DFT results

At the hybrid DFT (HSE06) level, Ba2RuC18H18Cl6 (space group P-3) shows a calculated smallest valence-to-conduction band separation at the same k-point of 3.41 eV and a calculated Eg (with SOC) of 3.29 eV.